First-principles data

Formula, System, Theory, Remark, sum of the two in-plane components of the infrared intensity per cell [km/mol]
amorphous SiO2 surface model (OH coverage = 4.1 nm⁻²), "band of the Si-O stretch of OH bonded to Si (mixed with the motion of the slab's own bonds; the lower in wavenumber of 2 such; 4 modes per cell) at the reacting site before the step O-H* + Si(nPr)(OMe)3 → O-Si(OMe)3* + C3H8, simulation cell of 1.5 nm²", DFT-PBEsol, "not checked against measurements; one small patch, and a learned potential made the glass; rough, from few k-points", 580